Simulation summary

Compound & Method & Hirshfeld charge on Sn in the product [e] & Hirshfeld charge on Si in the product [e] \\
\hline
the gas-phase insertion SnCl2 + SiHCl → Sn(SiHCl2)Cl & ωB97X-D3(BJ) & 0.34 & 0.19 \\